Computed values

We ran r2SCAN+rVV10 on a W atom (in C12H31N4W; bonded to 4 N, and to O of the surface) of reacted W(NtBu)2(NMe2)2 (turned into C12H31N4W (with H from the slab, on O)) on α-quartz SiO2(0001) with a geminal silanol surface concentration of 9.7 × 10¹⁴ cm⁻² (coverage = 0.70/nm2) (remark: other products may be lower) and found that its minimum bond distance r_min(W–N) is 1.76 angstrom, its maximum bond distance r_max(W–N) is 2.30 angstrom, its length of the W-O bond to the substrate is 2.12 angstrom and its vertical offset Δz from the highest non-H atom of the pre-adsorption surface is 2.4 angstrom.
When the intrinsic stacking fault (ISF) on (111) in zinc telluride (space group #216) (2% biaxial compressive strain in the plane, periodic repeat of 50 Å) is calculated with TASK on r2SCAN geometries (remark: not checked against measurements; a shift away from the gap comes only from the repetition), the calculated narrowing of the energy gap E_g is 0.001 eV, the VBM shift relative to the perfect crystal is 0.006 eV and the conduction-band-edge shift with respect to the defect-free crystal, ΔE_CBM is 0.006 eV.
We ran RPBE//rev-vdW-DF2 on NH3 adsorbed on Ni/Si-terminated NiSi(010) (axes b < a < c) (remark: the same calculation in rev-vdW-DF2 missed its lab check on binding energies) and found that its ΔG_ads (harmonic approximation, 200 °C, 10 Pa) is 0.59 eV, its ΔG_ads (harmonic approximation, 300 °C, 10 Pa) is 0.82 eV and its ΔG_ads (harmonic approximation, 400 °C, 10 Pa) is 1.05 eV.
We ran HISS on a V_O+2H complex in a-InGaZnO (In:Ga:Zn = 2:3:1) (8 sites able to capture electrons sampled, E_F − E_CBM = 0) (remark: a learned potential made the glass; not checked against measurements) and found that its fraction of sites with stable charge state +2 is 62 % and its fraction of sites with stable charge state 0 is 38 %.
We ran r²SCAN on antipolar orthorhombic (Pbca) HfO2 with Al on 6.25% of the cation sites and Nb on 6.25% of the cation sites (stress-free, one quasi-random Hf28Al2Nb2O64 cell) (remark: not checked against measurements) and found that its energy referenced to the polar Pca21 structure is 7.2 meV per formula unit.
We ran r2SCAN+rVV10 on rock-salt Al0.75Sc0.25N co-doped with 2.08 at.% Ca and 2.08 at.% Zr (cation basis) (no applied stress, one SQS realization with cell contents Al34Sc12ZrCaN48) and found that its mean atomic charge of Al from Bader analysis is 2.52 e, its mean atomic charge of Sc from Bader analysis is 1.89 e, its mean atomic charge of Ca from Bader analysis is 1.36 e, its mean atomic charge of Zr from Bader analysis is 2.39 e and its mean atomic charge of N from Bader analysis is -2.34 e.
We ran RPBE//rev-vdW-DF2 on CH3Br on Si-terminated hexagonal MoSi2(10-11) (remark: the same calculation in rev-vdW-DF2 missed its lab check) and found that its binding energy to the surface (negative if bound) is 0.09 eV and its formation energy E_f with respect to gaseous CH4, HBr and H2 is 0.93 eV.
We ran DD-PBE0 on HSE06 geometries on the Sn-F pair (Sn_{Si}–F_{i}) in diamond cubic elemental silicon (charge 0, spin 1/2, about Cs symmetry, nucleus: Si with 3 Si at 2.33 to 2.34 Å and 1 Sn at 2.51 Å, 2.51 Å from the atom with the most spin, mean of 2 alike) (remark: this charge is never the stable one; probably depends on the cell's size) and found that its integrated spin magnetization in the atom's Voronoi volume is 0.038 electrons.
When a Pt-on-Al substitution in sapphire (aluminium oxide) is calculated with r2SCAN with HSE06 band edges (remark: spin-orbit coupling matters here, and is left out; less sure for a partly filled d or f shell; an unsure finite-size correction; the host's gap may be too narrow), the (−/3−) thermodynamic transition level above the valence band edge is 6.23 eV and the (−/3−) thermodynamic transition level below the conduction band edge is 1.88 eV.
We ran ωB97M-V//ωB97X-D3(BJ) on the gas-phase reaction Mo(CO)5 + SiF(OH)(OSiH3)2 → MoH(OSiF(OSiH3)2)(CO)5 (second reactant: a molecular model of a silanol beside a fluoride; surface modeled: silica) (remark: not checked against measurements; the product's new H bridges the metal and a ligand's carbon) and found that its enthalpy of reaction at 298 K is -0.5 kJ mol⁻¹, its free enthalpy of reaction Δ_rG at 100 °C and 1 bar is 70.9 kJ mol⁻¹, its free enthalpy of reaction Δ_rG at 200 °C and 1 bar is 90.9 kJ mol⁻¹, its free enthalpy of reaction Δ_rG at 300 °C and 1 bar is 110.9 kJ mol⁻¹ and its free enthalpy of reaction Δ_rG at 400 °C and 1 bar is 130.8 kJ mol⁻¹.
We ran ωB97M-V without VV10//ωB97X-D3(BJ) on gaseous GeH2(NH2)2 (name: diaminogermane) and found that its permanent dipole moment (PDM) is 0.65 D.
We ran ωB97M-V/SMD//B3LYP-D4 with no outer waters on the aqueous half-reaction [MoO2Cl(OH)(H2O)2] + H⁺ + e⁻ ⇌ [MoOCl(OH)2(H2O)2] (remark: this method missed its lab check; the method's mean absolute error on like measurements is 0.49 V) and found that its standard half-cell reduction potential versus SHE is 0.42 V.
We ran r²SCAN on HfO2 (polar orthorhombic Pca2₁) doped with Gd on 6.25% of the cation sublattice and charge-balanced by vacancies on 1.56% of O sites ((111) film with ε_xx = ε_yy = 0% in the film plane, one quasirandom Hf30Gd2O63 supercell, monodomain, index 1 for the long axis, index 3 for the polarization direction relative to fluorite) (remark: not checked against measurements) and found that its piezoelectric stress coefficient e33 is -1.23 C m⁻², its piezoelectric stress coefficient e31 is -1.65 C m⁻², its piezoelectric stress coefficient e32 is -1.42 C m⁻², its piezoelectric stress coefficient e15 is -0.27 C m⁻² and its piezoelectric stress coefficient e24 is 0.60 C m⁻².
When the gas-phase dissociative ionization e⁻ + AlMe(NMe2) → Al(NMe2)⁺ + CH3 + 2 e⁻ is calculated with CCSD(T)//ωB97X-D3(BJ) (remark: not checked against measurements), the E_th (thermochemical, 0 K) is 9.54 eV.
When the reaction ScCp3(g) + 6 [AlH(CH3)2]2(g) → Al3Sc(s) + 3 AlCp(g) + 6 Al(CH3)3(g) + 3 H2(g) + 6 CH4(g) is calculated with RPBE//rev-vdW-DF2 (remark: this method missed its lab check, putting depositions too far uphill), the ΔE_el for the reaction is 1.84 eV, the Δ_rG at 200 °C, p_i = 1 bar for every gas is -5.15 eV, the Δ_rG at 300 °C, p_i = 1 bar for every gas is -6.58 eV and the Δ_rG at 400 °C, p_i = 1 bar for every gas is -7.98 eV.
When the reaction 1/2 [Ta(CH3O)5]2(g) + 5 Al(C2H5)3(g) → Ta(s) + 5 Al(C2H5)2(CH3O)(g) + 5/2 C2H4(g) + 5/2 C2H6(g) is calculated with ωB97M(2) with measured sublimation enthalpies (remark: the same calculation in ωB97M-V missed its lab check), the enthalpy of reaction at 298 K is 0.83 eV.
When dissociative electron ionisation of an isolated InF2Cl molecule into InF2⁺, atomic chlorine and 2 outgoing electrons is calculated with ωB97M-V//ωB97X-D3(BJ) (remark: not checked against measurements), the E_th (thermochemical, 0 K) is 12.61 eV.
We ran rev-vdW-DF2//r2SCAN+rVV10 on tetrakis(dimethylamido)hafnium adsorbed on a full inhibitor layer of benzenethiol (bound by PhSH → C6H5* + S* + ½ H2; 2.0 per nm²), less one molecule per cell, on bare tungsten(110) (cell footprint 1.48 nm²) (remark: not checked against measurements) and found that its molecular adsorption energy, E(surface + molecule) − E(surface) − E(molecule) is -1.33 eV.
When substitutional silver on an ruthenium site in a-Ru70Ta30 (mean of the per-site values) is calculated with RPBE on r2SCAN geometries (remark: the same calculation in r2SCAN missed its lab check; a learned potential made the glass; only 2 sites gave a value; sites were chosen for an easy hop of the host's atom), the vacancy-mechanism activation energy referenced to Ru self-diffusion, ΔE_m − E_b with E_b positive for attraction is -0.64 eV.
When the gas-phase reaction SiCl3CH2CHCH2 → SiCl3CHCHCH2 + H is calculated with a collision-limit estimate on ωB97M-V//PBE0-D3(BJ) with Lindemann falloff (remark: not checked against measurements), the log10(k_max / s⁻¹) at 300 °C in 100 Pa N2, with k_max an upper bound on the rate constant is -16.0.
We ran r2SCAN+rVV10 on antipolar orthorhombic (Pbca) HfO2 with La on 3.12% of the cation sites and Nb on 3.12% of the cation sites (stress-free, one quasi-random Hf30LaNbO64 cell) and found that its effective coordination number around O is 3.4 and its average bond length of O is 2.132 angstrom.
We ran r²SCAN on a N interstitial in c-boron nitride (charge -1, D2d symmetry, atom: the defect's N, with 1 N and 2 B as neighbours) and found that its largest wavenumber from the one-atom partial Hessian (rest of the lattice frozen) is 1282 cm⁻¹, its single-atom vibrational frequency along the axis of intermediate stiffness with all other atoms frozen is 1173 cm⁻¹ and its Einstein-oscillator wavenumber ν̃_E for one atom vibrating along its axis of smallest force constant in an otherwise rigid lattice is 501 cm⁻¹.
When one Re adatom on free-standing monolayer h-BN with a tetravacancy (one N and its three neighbours removed) with O substituted at all 6 rim sites is calculated with r2SCAN+rVV10 (remark: not checked against measurements), the permeation barrier across the sheet, referenced to the landing site is 1.39 eV.
When an isolated pair of neutral B and Rb atoms (lowest electronic state found, positive if the Rb end is positive) is calculated with scalar-relativistic r2SCAN, the electric dipole moment at an internuclear distance of 0.9 Å is 3.95 D, the electric dipole moment at an internuclear distance of 1 Å is 4.67 D, the electric dipole moment at an internuclear distance of 1.1 Å is 5.37 D, the electric dipole moment at an internuclear distance of 1.2 Å is 5.98 D, the electric dipole moment at an internuclear distance of 1.3 Å is 6.48 D and the electric dipole moment at an internuclear distance of 1.4 Å is 6.80 D.